One NO molecule in amorphous SiOCN with 11 at.% H (Si$_{40}$O$_{40}$N$_{18}$C$_{10}$H$_{14}$ model) (at the minimum-energy site of one simulation cell, centre 2.84 Å from the closest atom of the guest-free glass, closest contact O···H = 2.57 Å) was studied in r²SCAN+rVV10 (remark: not checked against measurements; the glass is a bond-switching model; the search can miss sites where the gas takes an electron or reacts), where its solution energy (from the free gas, negative if bound) equals -0.36 eV and its zero-point correction to the solution energy equals 0.02 eV.